First-principles data

derived from a calculation of effective masses (r²SCAN on HSE06+D3's structure, without spin-orbit coupling) predicts that GaSeBr (Pnnm) has a mean in-plane m_e* (r²SCAN) of 0.25 mₑ.
r²SCAN predicts that CuGaI4 (Pban) has a mean in-plane m_e* (r²SCAN) of 0.35 mₑ.
derived from a calculation of effective masses (r²SCAN on HSE06+D3's structure, without spin-orbit coupling) gives InSb2Se4Br (C2/m) a mean in-plane m_e* (r²SCAN) of 0.26 mₑ.
r²SCAN predicts that PbSnI4 (C2/m) has a mean in-plane m_e* (r²SCAN) of 0.28 mₑ.
r²SCAN gives HgZnI4 (Pban) a mean in-plane m_e* (r²SCAN) of 0.24 mₑ.
derived from a calculation of effective masses (r²SCAN on HSE06+D3's structure, without spin-orbit coupling) predicts that Cd3S2Br2 (R-3m) has a mean in-plane m_e* (r²SCAN) of 0.28 mₑ.
derived from a calculation of effective masses (r²SCAN on HSE06+D3's structure, without spin-orbit coupling) gives CuSH (P-3m1) a mean in-plane m_e* (r²SCAN) of 0.28 mₑ.
derived from a calculation of effective masses (r²SCAN on HSE06+D3's structure, without spin-orbit coupling) predicts that TaNbO4Cl2 (Pm) has a mean in-plane m_e* (r²SCAN) of 0.49 mₑ.
derived from a calculation of effective masses (r²SCAN on HSE06+D3's structure, without spin-orbit coupling) gives Cu3Ga7S12 (P-4) a mean in-plane m_e* (r²SCAN) of 0.25 mₑ.